| formula | space group | system | theory | result | observed |
|---|---|---|---|---|---|
| LiFe₂O₃ | P1̄ | - | r²SCAN+U | volume 9 Å³ per atom | - |
| LiMgFeH₇ | Pmn2₁ | - | r2SCAN | formation energy -0.2 eV per atom | - |
| Ruddlesden-Popper Sr3Fe2O6 | I4/mmm | - | r²SCAN+U, from the elastic constants | longitudinal sound speed of a polycrystal 6.27 km/s; shear sound speed of a polycrystal 3.42 km/s; Debye temperature from the elastic constants 469 K | - |
| Ag2Se | Fd-3m | - | r2SCAN | formation energy 0.1 eV per atom | Ag2Se (P212121): formation enthalpy = -9 kcal/mol (298 K) |
| CdFeO2 | C2/m | - | r²SCAN+U | volume 12 Å³ per atom | - |
| Rb2LiRhBr6 | Pnnm | - | HSE06 | calculated least direct gap 2.95 eV | - |
| perovskite calcium hafnate | - | - | PBE | density 6.81 g/cm³; energy above competing phases -34 meV/atom; cohesive energy 6.88 eV/atom | - |
| TlAlO2 | P213 | - | DD-RSH-CAM with spin-orbit coupling | calculated excess of the least direct gap over the band gap by DD-RSH-CAM 0.14 eV | - |
| CaVF₅ | C2/c | - | PBE | density 2.95 g/cm³; energy above competing phases -1 meV/atom; cohesive energy 5.19 eV/atom | - |
| GaRhI₆ | F222 | gap: HSE06, wavelength: 589, thickness: 500 | r²SCAN+D4 with independent particles and HSE06's gap, at long wavelengths | long-wave refractive index by independent particles 2.60; long-wave birefringence by independent particles 0.110 | - |
| RbAg2NbS4 | P-1 | - | r²SCAN+rVV10 | formation energy -0.8 eV per atom | - |
| IrZn₆ | Cmmm | - | r2SCAN | net magnetic moment 0.0 μB per atom | - |